Compound; System; Functional; Remark; Result
clean Ge(100)-p(2×2) with buckled dimers; "Al atom (in C4H10AlO; bonded to O and C, and to 2 Ge of the surface) of the adsorbed product of the step AlMe2(OiPr) → AlMe(OiPr)* + Me*, adsorbed at a surface density of 0.78 × 10¹⁴ per cm²"; r2SCAN ΔSCF on r2SCAN+rVV10 geometries; "not checked against measurements; the product may have lower forms"; "Al 2p3/2 core-level shift relative to Al bonded to O and 2 C in gas-phase AlMe2(OiPr) -0.75 eV; initial-state part of the Al 2p3/2 shift (relative to Al bonded to O and 2 C in gaseous AlMe2(OiPr)) 2.03 eV; final-state effect on the Al 2p3/2 binding-energy shift with respect to Al bonded to O and 2 C in gaseous dimethylaluminum isopropoxide -2.78 eV"
hydroxylated monoclinic HfO2(-111), with 2.3 terminal OH and 2.3 bridging OH per nm²; "Al atom (in C3H8AlO2; bonded to 2 O, and to 2 O of the surface) of the adsorbed product of the step O-AlMe(OiPr)* + H2O → O-Al(OH)(OiPr)* + CH4 (earlier: AlMe2(OiPr) monomer binds at O-H and loses Me as CH4), coverage 0.76 per nm²"; r2SCAN ΔSCF on r2SCAN+rVV10 geometries; "not checked against measurements; the product may have lower forms"; "Al 2p3/2 core-level shift relative to Al bonded to O and 2 C in gas-phase AlMe2(OiPr) -0.47 eV; initial-state part of the Al 2p3/2 shift (relative to Al bonded to O and 2 C in gaseous AlMe2(OiPr)) 0.45 eV; final-state effect on the Al 2p3/2 binding-energy shift with respect to Al bonded to O and 2 C in gaseous dimethylaluminum isopropoxide -0.92 eV"
hydroxylated (0001) surface of hexagonal La2O3 with 10.0 OH groups per nm²; "Al atom (in CH4AlO; bonded to O and C, and to 2 O of the surface) of the adsorbed product of the step O-AlMe2* + H2O → O-AlMe(OH)* + CH4 (earlier: AlMe3 monomer binds at O-H and loses Me as CH4), adsorbed at a surface density of 0.83 × 10¹⁴ per cm²"; PBEsol ΔSCF on r2SCAN+rVV10 geometries; "not checked against measurements; one of several forms of this termination; the surface is metastable, as it has a lower form; the product may have lower forms; a little less sure, as it converged slowly"; Al 2p3/2 binding energy shift relative to Al bonded to 3 C in gas-phase trimethylaluminum -2.45 eV
AlN(0001), with three F for every four top Al atoms; "surface Al atom (bonded to 3 N and F; 1.8 Å below the adsorbate-free surface's top heavy atom) beside intact adsorbed EtSH, coverage 1.00 per nm²"; r2SCAN ΔSCF on r2SCAN+rVV10 geometries; "its lab check passed, but had no case like this; the slab has an unscreened polarization field; the slab's own field lowers the top's lines by roughly 0.55 eV against the substrate's; a bond of the surface opens"; "aluminum 2p3/2 core-electron binding energy shift (ΔCEBE) from the same level in the substrate 0.85 eV; initial-state Al 2p3/2 chemical shift referenced to the substrate signal 0.56 eV"
hydroxylated alpha-phase Al2O3 (0001) with 15.3 × 10¹⁴ bridging OH groups per cm²; "Al atom (in C3H7AlO; bonded to O, and to 3 O of the surface) of the adsorbed product of the step O-H* + O-AlMe(OiPr)* → (O)2Al(OiPr)* + CH4 (earlier: AlMe2(OiPr) monomer binds at O-H and loses Me as CH4), adsorbed at a surface density of 0.73 × 10¹⁴ per cm²"; r2SCAN ΔSCF on r2SCAN+rVV10 geometries; "its lab check passed, but had no case like this; the product may have lower forms"; "aluminum 2p3/2 core-electron binding energy shift (ΔCEBE) from the same level in the substrate -0.18 eV; initial-state Al 2p3/2 chemical shift referenced to the substrate signal -0.61 eV"
dimer-reconstructed Si0.5Ge0.5(100) bearing OH on Si and H on Ge in all dimers, in an alternating left-right pattern along the row; "Al atom (in C4H10Al; bonded to 2 C, and to O of the surface) of reacted AlEt3 (split into C4H11AlO (with OH from the slab, with no bond to the surface) and C2H5 (on Si)), adsorbed at a surface density of 0.82 × 10¹⁴ per cm²"; r2SCAN ΔSCF on r2SCAN+rVV10 geometries; "not checked against measurements; one random arrangement of the alloy; other products may be lower"; "shift in Al 2p3/2 binding energy from that of Al bonded to 3 C in triethylaluminium vapour -0.43 eV; initial-state part of the Al 2p3/2 shift (relative to Al bonded to 3 C in gaseous AlEt3) 0.68 eV; final-state (screening) part of the Al 2p3/2 shift (relative to Al bonded to 3 C in gaseous AlEt3) -1.11 eV"
TiN(111), with a full layer of O in the places of the next N, and H on one O in three; "Al atom (in C2H6Al; bonded to 2 C, and to 2 O of the surface) of the adsorbed product of the step O-H* + AlMe3 → O-AlMe2* + CH4, coverage 1.08 per nm²"; RPBE ΔSCF on r2SCAN+rVV10 geometries; "not checked against measurements; an idealized termination; the product may have lower forms"; core-level Al 2p3/2 binding-energy shift (relative to Al bonded to 3 C in gaseous AlMe3, after adding the adsorbate-free surface's work function) -2.29 eV
bare rutile TiO2(110); "Al atom (in C2H6Al; bonded to 2 C, and to 2 O of the surface) of the adsorbed product of the step AlMe3 → AlMe2* + Me*, coverage 0.87 per nm²"; HSE06 ΔSCF on r2SCAN+rVV10 geometries; "not checked against measurements; the product may have lower forms"; Al 2p3/2 binding energy shift relative to Al bonded to 3 C in gas-phase trimethylaluminum -0.82 eV
bare Si(111), with adatoms and rest atoms (2×2); "Al atom (in C2H6Al; bonded to 2 C, and to 2 Si of the surface) of reacted AlMe3 (split into C2H6Al (on Si) and CH3 (on Si)), coverage 0.65 per nm²"; r2SCAN ΔSCF on r2SCAN+rVV10 geometries; "not checked against measurements; the real surface's full reconstruction is left out; other products may be lower"; "Al 2p3/2 binding energy shift relative to Al bonded to 3 C in gas-phase trimethylaluminum -2.46 eV; ΔBE_initial(Al 2p3/2) vs. Al bonded to 3 C in gas-phase AlMe3 0.27 eV; final-state relaxation contribution to the Al 2p3/2 XPS shift relative to Al bonded to 3 C in the gas-phase AlMe3 molecule -2.73 eV"
β-Si3N4(0001) with 6.0 F and 6.0 NH per nm²; "Al atom (in C4H10Al; bonded to 2 C, and to 2 F of the surface) of reacted AlEt3 (split into C4H10AlF (with F from the slab, on F) and C2H5 (on Si)), coverage 0.67 per nm²"; PBEsol ΔSCF on r2SCAN+rVV10 geometries; "not checked against measurements; other products may be lower"; shift in Al 2p3/2 binding energy from that of Al bonded to 3 C in triethylaluminium vapour -0.12 eV